tantalum aluminum boride Ta4AlB [P4/mcc] by r²SCAN → principal EFG component Vzz at the Ta site -8.17 ×10²¹ V/m², electric field gradient asymmetry η at the tantalum nucleus 0.48, Ta NQCC (absolute value) 626 MHz, highest ν_NQR(Ta) 131 MHz, principal EFG component Vzz at the Al site 0.83 ×10²¹ V/m², electric field gradient asymmetry η at the aluminum nucleus 0.00
MgI2·H2O [Pnma] by r2SCAN+rVV10 → Bader partial charge averaged over Mg sites 1.71 e, Bader partial charge averaged over O sites -1.32 e, Bader partial charge averaged over H sites 0.61 e, Bader partial charge averaged over I sites -0.81 e
ScMgIn [P3m1] by r²SCAN → Bader partial charge averaged over Sc sites 1.28 e, Bader partial charge averaged over Mg sites 1.28 e, Bader partial charge averaged over In sites -2.56 e
palladium bismuth antimonide Pd6BiSb [P4/mmm] by r²SCAN → small-sphere absorption in water over the 400–700 nm range 14 μm²/μm³, small-sphere absorption in water over the 700–1350 nm range 4.4 μm²/μm³